monoclinic RbCaBrI2 in P2_1/m
functional: GGA-PBEsol
ΔHf: -1.85 eV/atom

tetragonal Ti5GaSb2 in I4/mcm
functional: HSE06 hybrid DFT
remark: doubtful: it includes the strain energy of another functional's geometry
ΔHf: -0.63 eV/atom